{"compound": "AgInP2Se6", "space_group": "R3", "method": "r2SCAN+rVV10", "density-of-states mass of the electrons [mₑ]": 0.29, "electron mass in the lightest direction [mₑ]": 0.19, "electron mass in the heaviest direction [mₑ]": 0.77, "electrons' distance to the next band at their edge [eV]": 1.15, "density-of-states mass of the holes [mₑ]": 4.33, "hole mass in the lightest direction [mₑ]": 0.82}